DFT results

r²SCAN predicts that Y3Ag2Ge4 (C2/m) has a silver electric field gradient (Vzz) of 10.9 ×10²¹ V/m² and an EFG asymmetry (Ag) of 0.03.
r²SCAN predicts that CaHf2N3 (P63/mmc) has a reflectivity (450 nm) of 14 %, a reflectivity (550 nm) of 19 %, a reflectivity (633 nm) of 37 % and a reflectivity (650 nm) of 40 %.
r²SCAN+U predicts that V₂O₄F (Cc) has a mean atomic volume of 14.2 Å³/atom.
r²SCAN+rVV10 predicts that SrAgSCl (R-3m) has a mean Ag Bader volume of 20.6 Å^3, a mean Sr Bader volume of 18.3 Å^3, a mean S Bader volume of 26.3 Å^3 and a mean Cl Bader volume of 33.6 Å^3.
r²SCAN+rVV10 predicts that the yttrium zirconium sulfide Y₂ZrS₅ (Cmcm) has a mean Y Bader volume of 14.6 Å^3, a mean Zr Bader volume of 13.0 Å^3 and a mean S Bader volume of 33.3 Å^3.
r²SCAN gives the magnesium ruthenium arsenide MgRu₆As₄ (P-6m2) a closest Ru–As contact distance of 2.39 Å and a closest Mg–As contact distance of 2.95 Å.
r²SCAN gives Ir₂FeGa intermetallic (I4/mmm) an unscreened plasma frequency of 4.69 eV, a Fermi velocity vF (rms) of 5.19 ×10⁵ m/s, a resistivity–mean free path product (ρλ) of 16.6 ×10⁻¹⁶ Ω m², a lowest free-carrier plasma energy of 4.38 eV, a maximum Drude plasma frequency of 5.26 eV and a best-axis ρλ of 13.0 ×10⁻¹⁶ Ω m².
r²SCAN predicts that Mg₅RhAg₄ intermetallic (P4/mmm) has a width of the photon-energy range with hyperbolic dispersion of 0.00 eV and a ⟨ε2^inter⟩ (800–2500 nm) of 32.
r²SCAN predicts that Ir₂HfIn intermetallic (I4/mmm) has a mean Bader charge on iridium atoms of -1.26 e, a mean Bader charge on hafnium atoms of 1.83 e and a mean Bader charge on indium atoms of 0.68 e.
r²SCAN gives Ni₅Cu₄ intermetallic (I4/mmm) a bulk modulus of 194 GPa.
r²SCAN+rVV10 gives the mercury indium bromide HgIn₅Br₆ (C2/m) a ΔE to next VB (same spin) of 0.73 eV.
r²SCAN predicts that Sr₂MgZn₃In₄ intermetallic (P-4m2) has a lightness (L*) of 80, an a* of 2, a b* coordinate in CIELAB colour space of 0.00 and a chroma (C*ab) of 3.
r²SCAN+rVV10 gives C6H13CdNO9 (P21) a nitrogen electric field gradient (Vzz) of -0.85 ×10²¹ V/m², an EFG asymmetry (N) of 0.95, a magnitude of the N quadrupole coupling constant of 0.418 MHz, a highest ν_NQR(N) of 0.413 MHz, a cadmium electric field gradient (Vzz) of 3.78 ×10²¹ V/m² and an EFG asymmetry (Cd) of 0.97.
r²SCAN+rVV10 gives C2H8AuBrN4S2 (C2/c) a closest N–H contact distance of 1.01 Å, a closest C–N contact distance of 1.33 Å, a closest C–S contact distance of 1.72 Å, a closest Au–S contact distance of 2.30 Å and a closest H–Br contact distance of 2.41 Å.
HSE predicts that the sodium barium scandium fluoride NaBaScF₆ (P-31c) has a calculated energy band gap of 9.17 eV.
r²SCAN predicts that Mg3Ga2Al3 (P63/mmc) has a heat of formation of -0.02 eV per atom.